We ran r2SCAN+rVV10 on a gain peak (mostly the O-H stretch of weakly hydrogen-bonded OH bonded to Si) in the infrared difference spectrum (after less before, reacting groups only, field normal to the surface, 20 cm-1 line width) of the step O-H* + SiH2I2 → O-SiH2I* + HI on OH-terminated α-cristobalite SiO2(101) with 4.9 single Si-OH groups per nm² (supercell cross-section 1.6 nm²) (remark: not checked against measurements; the product may have lower forms) and found that its integrated absorption intensity A gained per cell, as for one IR line of equal height is 110 km/mol.